{"formula": "tungsten oxide WO3", "sg": "P4/nmm", "case": "(111) facet", "xc": "r2SCAN+rVV10", "surface energy per unit area [J m-2]": 0.8}
{"formula": "4H-AlN", "sg": "P63mc", "xc": "HSE06", "volume [Å3/atom]": 10}
{"formula": "titanium tin fluoride TiSnF6", "sg": "P1", "xc": "r2SCAN", "formation energy from the elements [eV/atom]": -3.2}
{"formula": "PtGa4 intermetallic", "sg": "Im-3m", "xc": "r2SCAN", "volume [Å3/atom]": 20}
{"formula": "Dy2Ti2O7", "sg": "P21", "xc": "r2SCAN", "remark": "4f moments left out", "magnetization M [μ_B/atom]": 0.0}
{"formula": "Hf4AsN4Br2", "sg": "R-3m", "case": "gap: HSE06, wavelength: 248, period: 100, width: 27, height: 150", "xc": "Meep, on r2SCAN+D4", "wire-grid polarizer extinction ratio at 248 nm [dB]": 52.4, "wire-grid transmittance T at λ = 248 nm [%]": 49}
{"formula": "vanadium chromium iron antimonide V7CrFe8Sb8", "sg": "F-43m", "xc": "r2SCAN", "shear elastic modulus [GPa]": 42, "Young's modulus [GPa]": 106}
{"formula": "magnesium aluminum tantalum nitride Mg2AlTaN4", "sg": "Pc", "xc": "r2SCAN", "high-frequency dielectric constant ε∞": 4.74, "frequency of the softest optical mode at the Brillouin-zone center [cm^-1]": 126, "wavenumber of the highest vibrational mode at the Brillouin zone center with TO–LO splitting [cm^-1]": 887}
{"formula": "TiIrPt6BeSi", "sg": "I4mm", "case": "(114) facet", "xc": "r2SCAN", "surface energy per unit area [J m-2]": 2.1}
{"formula": "NaBr2Cl", "sg": "Pnma", "case": "(112) facet", "xc": "r2SCAN+rVV10", "surface energy per unit area [J m-2]": 0.2}
{"formula": "beryllium palladium telluride Be3PdTe4", "sg": "P-4m2", "xc": "r2SCAN+rVV10", "magnetization M [μ_B/atom]": 0.0}
{"formula": "protactinium telluride Pa2Te", "sg": "P4/nmm", "xc": "r2SCAN, intrinsic part, bands filled at 300 K", "SHC for spin along the spin-current direction (r2SCAN) [ħ/e S/cm]": 273, "spin Hall conductivity (r2SCAN) [ħ/e S/cm]": 56}
{"formula": "LiAl3GeSb2", "sg": "P3m1", "xc": "r2SCAN", "density ρ [g/cm^3]": 3.93, "E_coh [eV/atom]": 3.33}
{"formula": "chromium rhodium oxide CrRh3O6", "sg": "Pc", "xc": "r2SCAN", "shear elastic modulus [GPa]": 111, "Young's modulus [GPa]": 289}
{"formula": "MgGa6Al5Nb3O24", "sg": "Cm", "xc": "r2SCAN", "formation energy from the elements [eV/atom]": -2.7}
{"formula": "Y4GeSi3O14", "sg": "Pm", "xc": "r2SCAN", "optical dielectric constant calculated with r2SCAN": 3.17}